Relaxed structures from a DFT study of Mg at the Σ3 (111)[1-10] symmetric tilt grain boundary (coherent twin) in fcc Al

They can include metastable forms and reference structures, such as a clean host or a free molecule. Learned potentials proposed many of the starting structures, and made any amorphous part.

A bicrystal and its third vector (Al143Mg), relaxed in r2SCAN:
144
Lattice="8.4739 4.8924 -0.0001 -8.4739 4.8924 0 -0.0001 -0.0001 27.8121" pbc="T T T"
Al -2.111 1.228 0.004
Al 0.714 1.228 0.004
Al -6.347 3.674 0.004
Al -3.523 3.675 0.004
Al -0.699 3.674 0.004
Al 2.127 3.673 0.004
Al 4.951 3.673 0.004
Al -4.935 6.12 0.004
Al -2.111 6.12 0.004
Al 0.713 6.121 0.004
Al 3.539 6.12 0.004
Al -0.699 8.566 0.004
Al -0.699 0.412 2.326
Al -4.936 2.859 2.326
Al -2.111 2.859 2.326
Al 0.714 2.858 2.326
Al 3.539 2.858 2.327
Al -6.347 5.305 2.327
Al -3.523 5.305 2.327
Al -0.699 5.305 2.327
Al 2.127 5.305 2.326
Al 4.951 5.304 2.327
Al -2.111 7.751 2.327
Al 0.713 7.75 2.326
Al -3.523 2.043 4.637
Al -0.698 2.043 4.637
Al 2.125 2.044 4.636
Al -7.759 4.49 4.637
Al -4.935 4.488 4.636
Al -2.111 4.488 4.636
Al 0.714 4.49 4.636
Al 3.537 4.49 4.636
Al 6.365 4.49 4.636
Al -3.523 6.936 4.635
Al -0.697 6.936 4.636
Al 2.126 6.936 4.637
Al -3.523 3.672 6.949
Al 2.125 3.675 6.949
Al 4.951 3.677 6.948
Al -4.937 6.119 6.948
Al -2.108 6.119 6.948
Al -0.696 8.568 6.948
Al -2.111 1.229 6.95
Al 0.714 1.227 6.951
Al -6.348 3.674 6.95
Al -0.697 3.674 6.951
Al 0.715 6.119 6.951
Al 3.54 6.121 6.951
Al 3.527 2.866 9.249
Al -3.522 5.29 9.249
Al -2.097 7.758 9.249
Al -0.693 0.416 9.266
Al -4.935 2.853 9.266
Al -2.109 2.853 9.266
Al 0.71 2.861 9.266
Al -6.346 5.306 9.27
Al -0.699 5.306 9.27
Al 2.122 5.308 9.266
Al 4.952 5.303 9.27
Al 0.72 7.754 9.266
Al -3.522 2.045 11.587
Al -0.697 2.043 11.588
Al 2.098 2.042 11.589
Al -7.76 4.489 11.587
Al -4.95 4.465 11.589
Al -2.093 4.465 11.589
Al 0.717 4.489 11.587
Al 3.526 4.516 11.589
Al 6.378 4.516 11.589
Mg -3.522 6.936 11.606
Al -0.668 6.934 11.589
Al 2.127 6.936 11.588
Al -2.109 1.238 13.923
Al 0.707 1.223 13.923
Al -6.355 3.669 13.923
Al -3.522 3.678 13.919
Al -0.689 3.669 13.923
Al 2.131 3.672 13.919
Al 4.952 3.698 13.947
Al -4.955 6.108 13.947
Al -2.088 6.108 13.947
Al 0.724 6.116 13.923
Al 3.539 6.13 13.922
Al -0.701 8.564 13.919
Al -3.522 2.045 16.245
Al 2.124 2.045 16.249
Al -7.761 4.488 16.245
Al -4.935 4.485 16.249
Al -2.109 4.485 16.249
Al 0.717 4.488 16.245
Al 3.537 4.492 16.249
Al 6.368 4.492 16.248
Al -0.694 6.937 16.249
Al -0.697 2.043 16.251
Al -3.522 6.936 16.26
Al 2.127 6.936 16.251
Al -0.696 0.413 18.562
Al -4.934 2.856 18.562
Al -2.11 2.856 18.561
Al 0.713 2.859 18.561
Al 3.537 2.86 18.56
Al -6.346 5.305 18.559
Al -3.522 5.302 18.56
Al -0.698 5.305 18.559
Al 2.125 5.305 18.562
Al 4.952 5.304 18.559
Al -2.108 7.752 18.56
Al 0.716 7.752 18.561
Al -2.111 1.227 20.873
Al 0.716 1.227 20.873
Al -6.347 3.675 20.873
Al -3.522 3.674 20.873
Al -0.698 3.675 20.873
Al 2.127 3.674 20.873
Al 4.952 3.674 20.87
Al -4.935 6.12 20.87
Al -2.11 6.12 20.87
Al 0.713 6.12 20.873
Al 3.54 6.119 20.873
Al -0.698 8.566 20.873
Al -3.523 2.043 23.184
Al -0.698 2.043 23.183
Al 2.127 2.043 23.184
Al -7.76 4.489 23.184
Al -4.935 4.49 23.184
Al -2.111 4.49 23.184
Al 0.714 4.489 23.184
Al 3.539 4.488 23.185
Al 6.363 4.488 23.184
Al -3.523 6.935 23.185
Al -0.699 6.935 23.184
Al 2.127 6.935 23.183
Al -0.7 0.41 25.494
Al -4.934 2.86 25.494
Al -2.112 2.861 25.493
Al 0.717 2.858 25.494
Al 3.54 2.857 25.495
Al -6.346 5.306 25.494
Al -3.523 5.306 25.495
Al -0.7 5.306 25.494
Al 2.127 5.302 25.494
Al 4.951 5.302 25.494
Al -2.112 7.75 25.495
Al 0.711 7.751 25.493

A bicrystal and its third vector (Al59Mg), relaxed in r2SCAN:
60
Lattice="4.237 2.4462 -0.0031 -5.6493 4.8924 0.0015 -0.0151 -0.009 27.8235" pbc="T T T"
Al 0.693 1.216 -0.003
Al -3.543 3.664 -0.001
Al 2.107 3.662 -0.004
Al -2.13 2.85 2.322
Al 0.695 2.849 2.319
Al 3.52 2.849 2.319
Al -3.541 5.294 2.321
Al -0.716 5.294 2.318
Al -0.714 2.036 4.628
Al 2.112 2.035 4.622
Al -4.95 4.48 4.628
Al -2.126 4.479 4.627
Al 0.697 4.482 4.624
Al 0.698 1.218 6.934
Al -3.537 3.664 6.941
Al -0.714 3.667 6.938
Al 2.113 3.665 6.937
Al -2.125 6.113 6.936
Al 0.695 2.862 9.238
Al 3.543 2.861 9.243
Al -3.529 5.286 9.239
Al -2.126 2.846 9.258
Al -0.716 5.298 9.255
Mg 2.119 2.038 11.602
Al -0.72 2.062 11.588
Al -4.929 4.46 11.589
Al -2.107 4.468 11.589
Al 0.698 4.502 11.585
Al -3.522 3.676 13.937
Al -0.695 3.672 13.934
Al 0.686 1.21 13.953
Al 2.116 3.689 13.96
Al -2.102 6.102 13.96
Al -0.706 2.037 16.268
Al 2.116 2.037 16.27
Al -4.944 4.485 16.268
Al -2.118 4.48 16.264
Al 0.703 4.486 16.261
Al -2.132 2.847 18.575
Al 0.693 2.849 18.571
Al 3.523 2.849 18.571
Al -3.541 5.291 18.573
Al -0.719 5.292 18.572
Al 0.688 1.212 20.881
Al -3.55 3.658 20.886
Al -0.725 3.658 20.882
Al 2.099 3.658 20.881
Al -2.137 6.104 20.881
Al -0.731 2.023 23.197
Al 2.094 2.024 23.194
Al -4.968 4.47 23.197
Al -2.143 4.47 23.198
Al 0.682 4.47 23.195
Al -2.152 2.833 25.501
Al 0.673 2.832 25.499
Al 3.496 2.834 25.499
Al -3.566 5.281 25.501
Al -0.741 5.281 25.498
Al -0.733 3.653 27.819
Al -2.146 6.101 27.82

A bicrystal and its third vector (Al23Mg), relaxed in r2SCAN:
24
Lattice="2.8246 0 -0.0001 0 4.8924 0.0009 -0.0014 0.0053 27.9578" pbc="T T T"
Al 2.123 0.435 2.319
Al 0.711 2.88 2.317
Al 2.122 2.065 4.624
Al 0.71 4.51 4.622
Al 0.71 1.245 6.936
Al 2.122 3.696 6.936
Al 0.71 2.876 9.234
Al 2.122 0.423 9.257
Al 0.709 4.483 11.634
Mg 2.122 2.035 11.658
Al 0.709 1.19 14.08
Al 2.121 3.655 14.055
Al 2.121 2.022 16.39
Al 0.709 4.461 16.379
Al 2.121 0.4 18.692
Al 0.709 2.849 18.695
Al 0.709 1.228 21.005
Al 2.121 3.679 21.007
Al 2.121 2.054 23.322
Al 0.708 4.499 23.324
Al 2.121 0.432 25.629
Al 0.709 2.884 25.627
Al 0.71 1.255 27.951
Al 2.123 3.7 27.95
